r2SCAN run on Be3In2Si6O18 (space group P6/mcc) finished: density = 3.22 g/cm³, energy relative to competing phases = 5 meV per atom, cohesive energy (E_coh) = 6.11 eV/atom
r2SCAN run on KNiP (space group P4/nmm) finished: density = 2.73 g/cm³, energy relative to competing phases = 16 meV per atom, cohesive energy (E_coh) = 3.47 eV/atom, Fermi-level density of states = 0.72 per eV per atom
HSE06+D3 run on Ti13P2S27 (space group P3), non-spin-polarized finished: density = 3.44 g/cm³
r2SCAN run on EuAg7TiV7O8F32 (space group P1) finished: density = 4.65 g/cm³, energy relative to competing phases = 16 meV per atom, cohesive energy (E_coh) = 4.61 eV/atom
r2SCAN run on K3SrCaY3Mn4O16 (space group P-1) finished: density = 4.71 g/cm³, energy relative to competing phases = 30 meV per atom, cohesive energy (E_coh) = 5.45 eV/atom
r2SCAN run on V4Ni12Cu3Zn (space group P4mm) finished: density = 8.74 g/cm³, energy relative to competing phases = 14 meV per atom, cohesive energy (E_coh) = 4.56 eV/atom, Fermi-level density of states = 0.54 per eV per atom
r2SCAN+rVV10 run on Cm3TaO7 (space group Cmcm) finished: density = 11.05 g/cm³, energy relative to competing phases = 6 meV per atom, cohesive energy (E_coh) = 7.23 eV/atom
r2SCAN run on RbLi5Mg3V4Si16O48 (space group P-1) finished: density = 2.77 g/cm³, energy relative to competing phases = 20 meV per atom, cohesive energy (E_coh) = 6.03 eV/atom
r2SCAN run on La11Se8S8 (space group P-4) finished: density = 5.60 g/cm³, energy relative to competing phases = 24 meV per atom, cohesive energy (E_coh) = 5.63 eV/atom, Fermi-level density of states = 0.35 per eV per atom
r2SCAN run on Tl23Hg(P2O7)6 (space group P1) finished: density = 7.41 g/cm³, energy relative to competing phases = 20 meV per atom, cohesive energy (E_coh) = 4.44 eV/atom
r2SCAN run on CdZn3In2Al2As4S4 (space group P1) finished: density = 4.56 g/cm³, energy relative to competing phases = 44 meV per atom, cohesive energy (E_coh) = 3.24 eV/atom
r2SCAN run on Sr2Pa3Hf5N10 (space group C2/m) finished: density = 11.67 g/cm³, energy relative to competing phases = 45 meV per atom, cohesive energy (E_coh) = 6.84 eV/atom, Fermi-level density of states = 0.36 per eV per atom